First-principles data

| Crystal | Symmetry | Theory | Result |
|---|---|---|---|
| crystal of ZnTe grown at anion share 1 and a temperature of 1000 °C, with lithium doping of 10^20.7 per cm³ | - | r²SCAN | log₁₀ of the valence-band hole concentration in cm⁻³ 20.49; log₁₀ of the charge carried by compensating defects in e per cm³ 19.19; log₁₀ of the solubility C<sub>sol</sub> in cm⁻³ 20.75; chemical potential excess over saturation -0.0135 eV |
| O<sub>4</sub>PbU | Pbcm | hybrid DFT (HSE06) | computed minimum direct band gap 3.17 eV |